| formula | space group | system | theory | remark | calculated band gap [eV] |
|---|---|---|---|---|---|
| Al2In2Li4S5Se3 | No. 1 | (100) plane strained biaxially by +1% | PBEsol+D3 | - | 2.52 |
| C8H26Al2N4 | No. 2 | P = 1.5 GPa | r2SCAN+D3(BJ) | doubtful: the cell isn't fully relaxed | 4.11 |
| Hg3MgS4 | No. 38 | - | HSE12 | - | 1.46 |
| BaHIS | No. 186 | - | DD-PBE0 | - | 5.88 |
| CsH2O8P2Sc | No. 14 | under uniaxial strain of +4.5% in the [100] direction, other dimensions fixed | hybrid DFT (HSE06) | - | 6.79 |
| CsIS3 | No. 160 | - | hybrid DFT (HSE06) | - | 2.47 |
| Cd2Cs2KMg2RbSb4 | No. 42 | under uniaxial strain of +2.4% in the [100] direction, other dimensions fixed | hybrid DFT (HSE06) | - | 0.73 |
| rhombohedral BaBiO3 | - | - | AM05 | - | 0.35 |
| NpNi2Si2 | I4/mmm | +1.5% biaxial strain in the (110) plane | hybrid DFT (HSE06) | - | 0.00 |
| B4P2AsSb | P3m1 | - | GFN1-xTB (tight binding) | - | 1.36 |
| CuK2 | No. 191 | - | LAK | - | 0.00 |
| AlGaN4Sc2 | No. 82 | -1.5% [110] uniaxial strain | r2SCAN-L | - | 2.92 |